First-principles data

second transition state for hydrolysis of the Ge–Si bond in the SiGe cluster model GeH3-SiH3 in water, 3 further explicit waters, in pure water, direct path with no adduct; at this point: 2 H transfers
functional: ωB97M-V/SMD//B3LYP-D4
net atomic charge of the germanium centre from intrinsic atomic orbitals: 0.82 e
leaving Si atom charge (IAO): -0.12 e

third activated complex of the reaction in which HF splits the germanium–tin bond of GeH2(OH)-SnH3 (a cluster mimicking GeSn) in aqueous solution, 3 further explicit waters, etchant at 1 mol/L, associative path; at this point: H transfer
functional: ωB97M-V/SMD//B3LYP-D4
net atomic charge of the germanium centre from intrinsic atomic orbitals: 1.24 e
leaving Sn atom charge (IAO): 0.12 e

second intermediate in the aqueous oxidation of the Ge-Si bond of Ge(SiH3)2(OH)-SiH3 (a cluster model of SiGe) by HO2⁻, 3 further explicit waters, etchant at 1 mol/L, multistep oxidation; at this point: with the bond broken and nothing in its place
functional: ωB97M-V/SMD//B3LYP-D4
net atomic charge of the germanium centre from intrinsic atomic orbitals: -0.08 e
leaving Si atom charge (IAO): 1.01 e

the second intermediate in the aqueous cleavage of the Ge-Ge bond of Ge(GeH3)(OH)2-GeH3 (a cluster model of germanium) by H2F3⁻, 3 further explicit waters, etchant at 1 mol/L, associative path; at this point: with the bond broken and a new group on the center
functional: ωB97M-V/SMD//B3LYP-D4
net atomic charge of the germanium centre from intrinsic atomic orbitals: 1.38 e
leaving Ge atom charge (IAO): -0.38 e
WBI(Ge–F, new bond): 0.61

second intermediate in the aqueous oxidation of the Ge-Si bond of Ge(OH)3-SiH3 (a cluster model of SiGe) by HO2⁻, 3 further explicit waters, etchant at 1 mol/L, multistep oxidation; at this point: with the bond broken and nothing in its place
functional: ωB97M-V/SMD//B3LYP-D4
net atomic charge of the germanium centre from intrinsic atomic orbitals: 0.79 e
leaving Si atom charge (IAO): 1.02 e

third intermediate in the aqueous cleavage of the Ge-Si bond of GeH2(OH)-SiH3 (a cluster model of SiGe) by F⁻, 3 further explicit waters, etchant at 1 mol/L, associative path; at this point: with the bond broken and a new group on the center
functional: ωB97M-V/SMD//B3LYP-D4
net atomic charge of the germanium centre from intrinsic atomic orbitals: 1.20 e
leaving Si atom charge (IAO): -0.29 e
WBI(Ge–F, new bond): 0.51

second intermediate in the aqueous cleavage of the Ge-Si bond of Ge(SiH3)(OH)2-SiH3 (a cluster model of SiGe) by F⁻, 1 further explicit water, etchant at 1 mol/L, associative path; at this point: with the bond broken and a new group on the center
functional: ωB97M-V/SMD//B3LYP-D4
net atomic charge of the germanium centre from intrinsic atomic orbitals: 1.35 e
leaving Si atom charge (IAO): -0.28 e
WBI(Ge–F, new bond): 0.57

the third intermediate in the aqueous cleavage of the Ge-Ge bond of GeF3-GeH3 (a cluster model of germanium) by F⁻, 3 further explicit waters, etchant at 1 mol/L, associative path; at this point: with the bond broken and a new group on the center
functional: ωB97M-V/SMD//B3LYP-D4
net atomic charge of the germanium centre from intrinsic atomic orbitals: 1.91 e
leaving Ge atom charge (IAO): -0.38 e
WBI(Ge–O, new bond): 0.73

second intermediate in the aqueous cleavage of the Ge-Ge bond of Ge(OH)3-GeH3 (a cluster model of germanium) by F⁻, 3 further explicit waters, etchant at 1 mol/L, associative path; at this point: with the bond broken and a new group on the center
functional: ωB97M-V/SMD//B3LYP-D4
net atomic charge of the germanium centre from intrinsic atomic orbitals: 1.82 e
leaving Ge atom charge (IAO): -0.37 e
WBI(Ge–F, new bond): 0.62

second intermediate in the aqueous cleavage of the Ge-Si bond of GeH(OH)2-SiH3 (a cluster model of SiGe) by F⁻, 3 further explicit waters, etchant at 1 mol/L, associative path; at this point: with the bond broken and a new group on the center
functional: ωB97M-V/SMD//B3LYP-D4
net atomic charge of the germanium centre from intrinsic atomic orbitals: 1.54 e
leaving Si atom charge (IAO): -0.27 e
WBI(Ge–F, new bond): 0.59

third transition state (TS3) on the pathway in which HF2⁻ attacks GeH(SiH3)F-SiH3 (a cluster representing SiGe) in water and cleaves its Ge–Si bond, 3 further explicit waters, etchant at 1 mol/L, associative path; at this point: Ge-F forms and 2 H transfers
functional: ωB97M-V/SMD//B3LYP-D4
net atomic charge of the germanium centre from intrinsic atomic orbitals: 1.10 e
leaving Si atom charge (IAO): -0.27 e
Wiberg index for the partially formed Ge-F bond: 0.14

second transition state in the aqueous cleavage of the Ge-Ge bond of GeH(GeH3)(SiH3)-GeH3 (a cluster model of SiGe) by water, 3 further explicit waters, in pure water, direct path with no adduct; at this point: Ge-O breaks and H transfer
functional: ωB97M-V/SMD//B3LYP-D4
net atomic charge of the germanium centre from intrinsic atomic orbitals: 0.47 e
leaving Ge atom charge (IAO): -0.17 e